zincblende GaAs, (S(As)–Si(Ga)) defect complex, q = 0 by r²SCAN => 3-atom average of the Ga net atomic charge (Bader) at 2.9 Å from the defect center 0.78 e, 3-atom average of the As net atomic charge (Bader) at 3.4 Å from the defect center -0.74 e, 2-atom average of the As net atomic charge (Bader) at 4.0 Å from the defect center -0.66 e, 5-atom average of the Ga net atomic charge (Bader) at 4.3 Å from the defect center 0.67 e, 3-atom average of the As net atomic charge (Bader) at 4.8 Å from the defect center -0.65 e, 3-atom average of the Ga net atomic charge (Bader) at 5.5 Å from the defect center 0.66 e
hexagonal GaN, (Sc(Ga)–v(Ga)) defect complex, charge -3, atom: Ga with 4 N at 1.84 to 2.00 Å, 3.1 Å from the defect by r²SCAN => ground-state Bader charge of Ga 1.61 e, change in Ga Bader charge relative to the perfect crystal 0.00 e